compound	symmetry	case	theory	remark	result	experimental value
MgRh	-	(110) surface slab, around 11 Å in thickness	DFT (PBEsol)	-	DOS within ~0.2 eV of E_F 0.816 states/eV per atom	-
CaYAsS	P4/mmm	-	SevenNet-l3i5 (machine-learned potential)	-	shear modulus (VRH average) 36.83 GPa; polycrystalline Young's modulus (Hill) 92.34 GPa; elastic stiffness coefficient c11 108.4 GPa; elastic stiffness coefficient c12 52.93 GPa; elastic stiffness coefficient c13 26.70 GPa; elastic stiffness coefficient c33 132.6 GPa	-
B2 TiRu	Pm-3m	neutral Ti vacancy, 32-atom cell	DFT (PBE)	-	average displacement of first-nearest-neighbor atoms away from the defect site 0.024 Å; maximum change in position of a host atom 0.080 Å	-
CGeSiSn	P3m1	(11-20) facet, 5.6-Å-thick slab	DFT-LDA	doubtful: it includes the strain energy of another functional's geometry	surface energy σ 1.18 J m-2	-
As4Ca4GaLi	Cm	-	MACE-MPA-0+D3(BJ) (machine-learned potential)	-	V/N 23.2 Å³ per atom	-
BiBr6Sb	C2	two-dimensional structure, layer count 2	revPBE+D3(BJ)	-	E_vac − E_VBM 6.59 eV	-
ordered Si0.5Ge0.5	I-4m2	phosphorus incorporated on the silicon sublattice (P(Si)) (next to 2 Ge and 2 Si), on 1 of 15 sublattice sites	DFT-LDA	-	calculated largest eigenvalue gap in the neighborhood of the Fermi level 0.415 eV; calculated gap between the highest occupied and lowest unoccupied levels 0.000 eV	Si0.5Ge0.5 (alloy, amorphous): optical gap = 1.43 eV (film, hydrogenated a-Si,Ge:H, about 50 at.% Ge, magnetron sputtered, Tauc plot)
C2ScTa	R-3m	-	DFT (PBE)	-	DOS within ~0.2 eV of E_F 0.146 states/eV per atom	-
MgS3SeZn3	Cm	(010) facet, 3.9-Å-thick slab	PBE+D3	-	CBM depth below vacuum 2.81 eV	-
ordered Ta0.5Nb0.5C	P-6m2	-	PET-OMat-S (machine-learned potential)	-	wavenumber of the lowest-lying optical phonon at the Brillouin zone centre (negative if imaginary) 123.9 cm^-1	-
Al2GaIn2P5	R3m	(11-20) facet, 6.0-Å-thick slab	PET-OMat-S (machine-learned potential)	-	surface energy σ 0.72 J m-2	-
NbMoN2	Pmm2	C substituting for N (next to 2 Mo and 4 Nb), 25% C	LDA (VWN)	-	DOS within ~0.4 eV of E_F 0.256 states/eV per atom	-